According to MS-B86bl, Ti4O5 (space group I4/m) (-2% biaxial strain in the (100) plane) has a density of states within about 0.2 eV of the Fermi level of 0.431 states/eV per atom, an energy relative to the unstrained cell of -0.141 meV/atom and a mean in-plane stress, positive in tension of -4.119 GPa.
At the MACE-MPA-0 (machine-learned potential) level, Al7P5As2 (space group R3m) shows a volume of 21.4 Å³ per atom.
According to WC, CsKH2I4 (space group I422) (remark: doubtful: it includes the strain energy of another functional's geometry) has an energy of formation of -0.91 eV per atom.
According to HSE06+D3(BJ), VSe2 (vanadium diselenide) (space group R3m) (at a pressure of 0.5 GPa) has a calculated band gap of 0.58 eV.
At the mBJ level, Cd2ZnSSe2 (space group Cmc2_1) shows a hole mass (harmonic mean over directions) of 0.558 m_e.
According to SCAN, LiLuNiSi (space group F-43m) has an energy of formation of -0.58 eV per atom.
According to N12, MgCd3O4 (space group Cmmm) (ordered Cmmm structure) has a volume of 12.1 Å³ per atom.
According to PBEsol+D3, BaSr3O3 (space group Imm2) (remark: doubtful) has a mean electron mass of 0.26 electron masses.
At the SevenNet-l3i5 (machine-learned potential) level, PdRh3Ni4As2P2 (space group P1) shows an energy of formation of -0.53 eV per atom.
According to PBEsol, Zr2CoNiSi2 (space group C2/m) (-1.5% [100] uniaxial strain) has a density of states within about 0.2 eV of the Fermi level of 0.550 states/eV per atom, an energy relative to the unstrained cell of 2.920 meV/atom and a uniaxial stress, positive in tension of -4.470 GPa.
According to TPSS, HfTiF6 (space group Fm-3m) has a density of states within about 0.2 eV of the Fermi level of 0.752 states/eV per atom, a spin polarisation near the Fermi level of 100 % and a largest spin moment on one atom of 1.593 μB.
According to PET-OMat-S (machine-learned potential), Y2ScInN4 (space group Pmm2) has a bulk modulus of 163 GPa.
At the r2SCAN level, Sc2HfNiCu2Al3 (space group Cm) shows a calculated band gap of 0.00 eV.
At the TASK level, AuGaSe2 (space group P4_2/m) shows a median energy of the optical transitions of 6.965 eV.
At the PBEsol level, Cu3Co4Ru (space group Cm) (on the lattice of Rh3Co4Ru) shows a mean distance to the nearest neighbour of 2.488 Å and a mean distance from the Cu site to its 12 nearest neighbours of 2.572 Å.
When unstrained Ga2Se3 (β, Cc) is measured, the band gap is 1.98 eV (300 K, electrical). At the HSE06 level, beta-Ga2Se3 (space group Cc) (+2% uniaxial strain along [001], other dimensions held) shows a calculated smallest direct gap of 2.088 eV.